Simulation summary

| formula | space group | case | method | result |
|---|---|---|---|---|
| TcTi3Zr5 | R3 | spin-orbit: if heavy | anisotropic Eliashberg theory in r2SCAN | superconducting temperature by anisotropic Eliashberg theory in r2SCAN, with any correction for spin-orbit coupling 8.0 K |
| WAg4O5 | I-4 | - | r2SCAN+U | energy of formation -1.0 eV/atom |
| Ga3O3N | P63/m | (0001) surface | r2SCAN meta-GGA | surface energy 1.2 J/m2 |
| Ta3HfCu3O11 | C2/c | - | r2SCAN meta-GGA | net moment 0.0 μB/atom |
| TcMnN | P6_3mc | - | r2SCAN meta-GGA | energy of formation -0.3 eV/atom |
| Ω-MoU2 | - | (10-12)-oriented surface | r2SCAN+rVV10 | work function 3.9 eV |
| ScBiTeO6 | P2_12_12_1 | - | DFT (PBEsol) | density 6.62 g/cm³; energy above competing phases -21 meV/atom |
| CdTiO3 | Pnma | - | HSE06, on the structure from r2SCAN, of the electrons alone, at long wavelengths | birefringence in HSE06 0.018; refractive index in HSE06 2.390 |
| Al2NiSr | Cmcm | - | r2SCAN meta-GGA | share of the positive part of the expansion at 300 K that modes with a negative Grüneisen parameter cancel, by r2SCAN 0.00 %; mean linear thermal expansion at 300 K in the full quasi-harmonic approximation by r2SCAN 13.8 10⁻⁶/K |
| Ga3AsSe3 | R3m | (02-21) surface | r2SCAN+rVV10 | surface energy 0.7 J/m2 |
| Sc3FeO6 | Ia-3 | - | r2SCAN+U | volume 12 Å³/atom |
| RhCrMgO4 | Imma | - | r2SCAN+U | bulk modulus 188 GPa |
| In2CuAgTe4 | I-42m | element: Cu | r2SCAN+rVV10, harmonic | lowest optical phonon at Γ (negative if imaginary) by r2SCAN 35 cm⁻¹; highest phonon at Γ without the LO shift by r2SCAN 179 cm⁻¹; lowest phonon among the waves that double the cell (negative if imaginary) by r2SCAN 27 cm⁻¹; most imaginary phonon (negative, or 0 if there is none) by r2SCAN 0 cm⁻¹; top of the phonon spectrum by r2SCAN 190 cm⁻¹; mean phonon frequency by r2SCAN 110 cm⁻¹ |
| CuGd3O6 | P-1 | - | r2SCAN+U | shear modulus 59 GPa; Young's modulus 155 GPa |
| InScCaSrTe4 | P2/m | - | r2SCAN meta-GGA | bulk modulus 37 GPa |
| Sn2CaSrN4 | R-3m | - | r2SCAN+rVV10 | energy of formation -0.6 eV/atom |